DFT results

With r²SCAN, we obtain for HfPt2Ag (I4/mmm, No. 139) a field gradient Vzz (Hf) of -9.47 ×10²¹ V/m², a quadrupole coupling size (Hf) of 772 MHz, a highest NQR line (Hf) of 165 MHz, a field gradient Vzz (Pt) of 3.88 ×10²¹ V/m² and a field gradient's asymmetry (Pt) of 0.00.
With r2SCAN+SOC, we obtain for holes in YCuMgTe3 (P21/m) (remark: The undoped crystal's own electrons and holes change the coefficient by 10 μV/K or more up to 10¹⁸ per cm³ at 600 K and up to 10¹⁹ at 900 K, and the second set's often at heavier doping and lower temperature too. Those values hang on the gap, and on giving electrons and holes the same relaxation time. r2SCAN usually makes a gap too narrow. HSE06 gives these bands a gap of 0.88 eV) a Seebeck coefficient at 600 K (doping 1e+21 per cm³) of 19 μV/K.
With r2SCAN+SOC, we obtain for conduction electrons in C4H6ClCuN10 (P2/c, No. 13) (remark: The undoped crystal's own electrons and holes change the coefficient by 10 μV/K or more up to 10¹⁸ per cm³ at 300 K, up to 10²⁰ at 600 K and up to 10²¹ at 900 K, and the second set's often at heavier doping and lower temperature too. Those values, of which some even have their sign reversed, hang on the gap, and on giving electrons and holes the same relaxation time. r2SCAN usually makes a gap too narrow; The electrons are so heavy that they may hop rather than move in bands, which the calculation assumes) a highest power factor over relaxation time (300 K) of 3.8 ×10¹⁰ W/(m K² s), a highest power factor over relaxation time (600 K) of 3.3 ×10¹⁰ W/(m K² s) and a highest power factor over relaxation time (900 K) of 1.6 ×10¹⁰ W/(m K² s).
With r2SCAN with HSE06 band edges, we obtain for aluminum incorporated on the titanium sublattice in fresnoite (Ba2TiSi2O8) a transition level above valence band (+3/+2) of 0.19 eV, a transition level below conduction band (+3/+2) of 5.66 eV, a transition level above valence band (+2/+1) of 1.04 eV, a transition level below conduction band (+2/+1) of 4.81 eV, a transition level above valence band (+1/0) of 1.24 eV and a transition level below conduction band (+1/0) of 4.61 eV.
Calculations on Ho2Au (Pnma, No. 62) with r²SCAN yield a field gradient Vzz (Au) of -17.3 ×10²¹ V/m², a field gradient's asymmetry (Au) of 0.82, a quadrupole coupling size (Au) of 229 MHz and a highest NQR line (Au) of 127 MHz.
With r2SCAN+rVV10, we obtain for amorphous Sb29Se71 an electronic dielectric constant of 9.55 and a static dielectric constant of 24.3.
Calculations on La2CoGa (P21/m, No. 11) with r²SCAN yield a mean field temperature of 329 K, a magnon bandwidth of 174 meV and a slowest magnon speed of 26 km/s.
Calculations on CaYCo4Ge4 (P4/mmm, No. 123) with r²SCAN (remark: The state that began with all its spins parallel has lost its moments, and lies 10 meV per spin above this order in r2SCAN, which is far less than parallel spins do in the model. So its spins don't follow the model, and none of these values can be relied on) yield a Neel temperature of 201 K, a mean field temperature of 439 K and a Curie Weiss temperature of -970 K.
With r2SCAN+rVV10 with HSE06 band edges, we obtain for manganese incorporated on the tin sublattice in alpha-tin selenide (in the growth that favours it most) a formation energy with Fermi level in mid gap of 0.97 eV.
Calculations on Si on V's site in V2O5 (Cc) (site 4a at 0 0.13 0, in the growth that favours it most) with r2SCAN with HSE06 band edges yield a formation energy with Fermi level at valence band top (charge 0) of 2.41 eV and a formation energy with Fermi level at valence band top (charge -1) of 3.18 eV.
With r2SCAN+SOC, we obtain for CoRhIr (P3m1, No. 156) an orbital moments (spins along c, Rh) of 0.023 μB, an orbital moments (spins along c, Ir) of 0.023 μB, an orbital moments (spins along a, Co) of 0.074 μB, an orbital moments (spins along a, Rh) of 0.023 μB and an orbital moments (spins along a, Ir) of 0.037 μB.
With r2SCAN+rVV10, we obtain for Ag3HgCl6 (P21/c, No. 14) a field gradient Vzz (Hg) of 14.8 ×10²¹ V/m², a field gradient's asymmetry (Hg) of 0.87, a quadrupole coupling size (Hg) of 139 MHz and a highest NQR line (Hg) of 77.6 MHz.
With r2SCAN+rVV10, we obtain for Ba6PdAs2 (C2/m, No. 12) a resistivity times mean free path along worst axis of 693 ×10⁻¹⁶ Ω m².
Calculations on PtCu2Au (Pmmm, No. 47) with r²SCAN yield a field gradient Vzz (Pt) of 7.38 ×10²¹ V/m² and a field gradient's asymmetry (Pt) of 0.99.
With r2SCAN+rVV10, we obtain for the 197Au Mössbauer parameters of Pb2AuI7 (P-1, No. 2) a quadrupole splitting (Au) of 0.44 mm/s, a field gradient Vzz (Au) of 3.98 ×10²¹ V/m² and a field gradient's asymmetry (Au) of 0.50.
With HSE06, we obtain for a hydrogen interstitial in half-Heusler YNiSb a transition level above valence band (+1/-1) of 0.24 eV and a transition level below conduction band (+1/-1) of 0.21 eV.
Calculations on KAuSe (Cmcm, No. 63) with r2SCAN+rVV10 yield a quadrupole coupling size (Au) of 629 MHz and a highest NQR line (Au) of 315 MHz.
Calculations on LaFeRuP2 (I-4m2) with r2SCAN+SOC yield a magnetic anisotropy constant of 0.090 MJ/m³ and a magnetic anisotropy energy of 0.048 meV per magnetic atom.
With r2SCAN+SOC, we obtain for WFe2Ni9 (P4/mmm, No. 123) a magnetic anisotropy constant of -0.96 MJ/m³ and a magnetic anisotropy energy of -0.13 meV per magnetic atom.
With r2SCAN with HSE06 band edges, we obtain for a hydrogen self-interstitial in CaH2P2O7 (calcium acid pyrophosphate) (C2/c, No. 15) (in the growth that favours it most) a formation energy with Fermi level at valence band top (charge -1) of 6.11 eV.
Calculations on CuAuAl2Te4 (Pmn21, No. 31) with r2SCAN+rVV10 yield a field gradient Vzz (Au) of -8.13 ×10²¹ V/m² and a field gradient's asymmetry (Au) of 0.70.
With r2SCAN+SOC, we obtain for MoNiPt6 (P4/mmm, No. 123) a magnetic anisotropy constant of 0.23 MJ/m³ and a magnetic anisotropy energy of 0.17 meV per magnetic atom.
Calculations on hole-type charge carriers in Bi3AsS6 (P21/m, No. 11) with HSE06+SOC yield a Seebeck coefficient at 900 K (doping 1e+18 per cm³) of 39 μV/K.
With r2SCAN with HSE06 band edges, we obtain for tantalum on the lithium site in Li8Ta2O9 (P-1, No. 2) (site 2i at 0.29 0.63 0.05) (remark: further charges may be stable) an emission width at 300 K (hole capture at charge +2) of 0.72 eV.